formula & symmetry & system & theory & remark & result \\
\hline
gas-phase reaction e + PdI → I⁺ + Pd + 2e & - & - & B2GP-PLYP-D3(BJ)//ωB97X-D3(BJ) & not checked against measurements; includes a large, rough spin-orbit shift & thermochemical threshold energy at 0 K 12.25 eV \\
the gas-phase ion-pair formation e⁻ + Hf(MeCp)Me → HfMe⁺ + MeCp⁻ + e⁻ & - & - & r2SCAN-D4//ωB97X-D3(BJ) & not checked against measurements & thermochemical threshold energy at 0 K 9.08 eV \\
Mo((CH3)3CN) adsorbed on Si-terminated Mo3Si(110) & - & - & rev-vdW-DF2 & - & Mo-N bond length within the adsorbate 2.04 Å; C-N bond length within the adsorbate 1.49 Å \\
a-InGaZnO4 (low density, 5.24 g/cc) & - & O atom (bonded to 3 In; 3.56 Å from the defect) at an O vacancy (charge +2; the missing O was bonded to 1 In, 1 Ga and 2 Zn; nearest metals In at 2.3 Å, Zn at 2.4 Å, Zn at 2.5 Å, Ga at 2.8 Å and Zn at 3.4 Å) & r2SCAN meta-GGA & such values missed their lab check; a learned potential made the glass & quadrupole coupling C_Q of ¹⁷O 6.64 MHz; field-gradient asymmetry η 0.14 \\
first intermediate in the aqueous cleavage of the Si-N bond of Si(NH2)2(OH)-NHSiH3 (a cluster model of silicon nitride) by OH⁻ with N(CH3)4⁺ & - & 3 further explicit waters, etchant at 1 mol/L, its parts already together, associative path; at this point: adduct & ωB97M-V/SMD//B3LYP-D4 & - & Si-N Wiberg bond order (bond to the leaving group) 0.71; intrinsic atomic orbital charge on the central Si 1.74 e; intrinsic atomic orbital charge on the leaving N -1.17 e \\
gallium arsenide (GaAs) & - & Na in an interstitial position (Na_i), charge +1, defect conc. 1E20 cm-3, w/o free-carrier scattering & r2SCAN + T-matrix and Boltzmann transport & this method missed its lab check on dopants that give free carriers; the defect's scattering is probably a little low & lattice thermal conductivity at 300 K (free paths limited by boundaries to 20 nm) 5.67 W/(m K); lattice thermal conductivity at 300 K (free paths limited by boundaries to 100 nm) 11.9 W/(m K); lattice thermal conductivity at 300 K (free paths limited by boundaries to 1000 nm) 22.4 W/(m K) \\
NiAl(110) surface without adsorbates & - & recoil ejection of Al from the surface, kick along the outward normal to the Al atom, which has 6 Al-Ni and 4 Al-Al bonds to the surface and is outermost, 0.92 nm² cell at 0 K & PBEsol on r2SCAN geometries & not checked against measurements & frozen-atom removal energy (to take neutral Al far away with every atom frozen) 6.45 eV \\
alpha-cristobalite SiO2 (101) surface carrying 4.9 × 10¹⁴ single silanols/cm² & - & band of the Si-O stretch of O bonded to Hf and Si (mixed with the Hf-O stretch of O bonded to Hf and Si; motion of the slab's own bonds; one mode per cell) at the reacting site before the step O-Hf(C5H5)(NMe2)2* → O-HfH(C5H5)(NMe2)* + MeN=CH2 (earlier: HfCp(NMe2)3 binds at O-H and loses NMe2 as HNMe2), supercell cross-section 1.6 nm² & r2SCAN+rVV10 & such values missed their lab check in r2SCAN+rVV10 & harmonic wavenumber 1055 cm-1; harmonic wavenumber with D in place of H 1052 cm-1 \\
copper (Cu) & - & Al on a lattice site (AlCu) & DFT (PBEsol) & this method missed its lab check & isotropic principal value of the elastic dipole (positive if it expands the crystal) 2.8 eV \\
4H-SiC & P63mc & P migration by the vacancy mechanism, path: the lowest for long-range travel within one plane, on Si's site, paired with a vacancy of Si, charge -2 & HSE06 hybrid DFT & a rival form or path lies close; the supercell may bias an open shell's anisotropy; not checked against measurements & slope of the migration barrier with tensile biaxial strain in the (001) plane 84 meV/%; slope of the migration barrier with tensile strain under uniaxial stress along [100] (minimum over orientations) -41 meV/%; slope of the migration barrier with tensile strain under uniaxial stress along [100] (maximum over orientations) 171 meV/% \\
loss of OH from gas-phase SiF2(OH)⁺ to form SiF2⁺ & - & - & ωB97M-V//ωB97X-D3(BJ) & not checked against measurements & dissociation energy at 0 K 5.87 eV \\
the reaction TaCp(CO)4(g) + 3 Al(CH3)3(g) + 28/11 H2(g) → Al3Ta(s) + CpH(g) + 27/22 C2H4(g) + 4 CO(g) + 72/11 CH4(g) & - & - & r2SCAN+rVV10//rev-vdW-DF2 & this method missed its lab check, putting depositions too far uphill & electronic reaction energy -0.57 eV; reaction free energy with each gas at 1 bar (200 °C) -3.56 eV; reaction free energy with each gas at 1 bar (300 °C) -4.22 eV; reaction free energy with each gas at 1 bar (400 °C) -4.85 eV \\
gaseous Zn(SiH3)2 & - & name: bis(silyl)zinc & binary-encounter-Bethe (BEB) theory on Hartree-Fock orbitals with an ωB97M-V threshold & not checked against measurements & peak total electron-impact ionization cross section 12.1 Å²; electron energy at the peak of the ionization cross section 60 eV \\
amorphous In-Ga-Zn-O (In:Ga:Zn = 2:1:2) & - & O atom (neighbours Zn at 1.95 Å (which has 4 O), In at 2.09 Å (6 O), In at 2.20 Å (6 O)), melt-quench model no. 3, without defects, 1 eV smearing, energy calibration from the experimental ZnO peak position & LAK with a full core hole on r2SCAN geometries & not checked against measurements; a learned potential made the glass & peak cross-section of the O K-edge absorption (1st of 4 peaks) 0.96 Mb; peak cross-section of the O K-edge absorption (2nd of 4 peaks) 0.73 Mb; peak cross-section of the O K-edge absorption (3rd of 4 peaks) 0.56 Mb; peak cross-section of the O K-edge absorption (4th of 4 peaks) 0.65 Mb \\
gas-phase reaction Si(NMe2)3(OEt) → Si(NMe2)3(OH) + C2H4 & - & - & ωB97M(2)//PBE0-D3(BJ) & not checked against measurements & activation enthalpy at 298 K (one step) 268.7 kJ/mol \\
H-terminated Si(100)-(2×1), one H per dimer atom, with 0.8 HCl per nm² adsorbed & - & 1.18 nm^2 surface supercell & r2SCAN+rVV10 & a rebuilt layer, which a real surface needn't reach & mean Bader charge before the modification (surface Si bonded to 1 Cl of the added atoms) 0.68 e; mean Bader charge after the modification (surface Si bonded to 1 Cl of the added atoms) 0.61 e; mean length of the intact back bonds to Si before the modification (surface Si bonded to 1 Cl of the added atoms) 2.373 Å; mean length of the intact back bonds to Si after the modification (surface Si bonded to 1 Cl of the added atoms) 2.377 Å \\
amorphous In-Ga-Zn-O (In:Ga:Zn = 2:2:1) & - & 13 non-hydroxyl O atoms (those within 4 Å of the defect) at interstitial H (charge +1; as a hydroxyl; nearest metals Ga at 2.3 Å, Zn at 2.5 Å, Zn at 2.9 Å, In at 3.0 Å and In at 3.1 Å) & r2SCAN meta-GGA & not checked against measurements; a learned potential made the glass; without the cell's charged background, about 0.2 eV higher per unit of positive charge & mean initial-state O 1s binding-energy shift (relative to the same atoms without the defect) 0.12 eV \\
a regular Zn-O bond near the interface of amorphous Al2O3 on amorphous InGaZn4O7 & - & 0.1 Å into the amorphous InGaZn4O7 from interface 2, total charge 0, reaction: Zn-O + H2O → Zn-OH + H-O & r2SCAN+rVV10 + transition-state theory with a kT/h prefactor & one path at one site in one model; the bonds that change differ from those named; an end point may not be fully relaxed; more than one step, with one saddle converged; the path dips below its end; not checked against measurements & log10 of the zero-point-corrected reverse rate per second (at 125 °C) 2.6; log10 of the zero-point-corrected reverse rate per second (at 400 °C) 7.0 \\
bare RuAl(110) & - & Cl atom (in ClSi; bonded to Si) of reacted Si2Cl6 (split into Cl3Si2 (on Ru) and 3 × Cl (on Al and Ru)), coverage 1.00 per nm² & r2SCAN on r2SCAN+rVV10 geometries & other products may be lower & Bader charge of Cl (ground state) -0.73 e; Bader charge of Cl (with the core hole, counting its charge) -0.06 e; adsorbate's gain of Bader electrons with the core hole (which overstates the charge transfer) 1.01 \\
OH-terminated amorphous HfO2 (6.7 OH nm⁻²) & - & reaction Hf(NMe2)4 → HfC8H24N4(H)* (in which the surface's O-H bond parts, with what it took from the surface in brackets; Hf(NMe2)4 = tetrakis(dimethylamido)hafnium) at a full inhibitor layer of 3-hexyne (bound by hexyne + H* → C6H11*; 2.5 per nm²), less one molecule per cell,, simulation cell cross-section 1.19 nm² & rev-vdW-DF2//r2SCAN+rVV10 & not checked against measurements; one patch of a glass that a learned potential made & reaction energy (from the separated reactants to the adsorbed products) -1.27 eV \\
monoclinic zirconia & - & Rh on the Zr site (RhZr), μ_tot(q = -1) = 0 μB, μ_tot(q = -2) = 1 μB & HSE06 hybrid DFT & one charge is never the lowest (negative U) & transition level above valence band (-1/-2) 4.02 eV; transition level below conduction band (-1/-2) 1.27 eV \\
amorphous Al2O3 with 7.2 OH per nm² & - & reaction O-H* + AlMe2(OiPr) → O-AlMe(OiPr)* + CH4 (AlMe2(OiPr) = isopropoxodimethylaluminium) at a full inhibitor layer of (dimethylamino)trimethylsilane (bound by SiMe3(NMe2) + H* → SiC3H9* + C2H7N; 2.7 per nm²), 1.11 nm² cell & HSE06-D3(BJ)//r2SCAN+rVV10 & not checked against measurements; one patch of a glass that a learned potential made; the slab has a lower form & transition-state energy (relative to the separated reactants) 0.04 eV; activation barrier (from the adsorbed state) 1.33 eV; shift of the transition-state energy by the inhibitor (inhibited less uninhibited surface, each at its best site) 1.92 eV; reaction energy (from the separated reactants to the adsorbed products) -2.19 eV; reaction energy (from the separated reactants to the separated products) -2.05 eV \\
a-SiCN:H with 39 at.% H (modeled as Si36N22C28H54) & - & reaction Si-H + HBr → Si-Br + H2 of one molecule with one Si-H bond, single site chosen for low TS energy, bond length: 1.5 Å, attacked Si coordination: 1 H + 1 N + 2 C, leaving H coordination: 1 Si & r2SCAN+rVV10 & not checked against measurements; the glass is a bond-switching model & energy of the molecule beside the bond before it reacts (relative to the free gas and the empty glass) -0.37 eV \\
Ca-doped antipolar orthorhombic Pbca Hf0.5Zr0.5O2 with 3.12% Ca on the cation sites and 1.56% charge-compensating O vacancies on the O sites & - & -2% biaxial strain relative to the polar phase's (111) plane, lowest-energy orientation for this phase, one Zr16Hf15CaO63 SQS cell & r2SCAN+rVV10 & - & effective coordination number of O 3.4; mean bond length of O 2.126 Å \\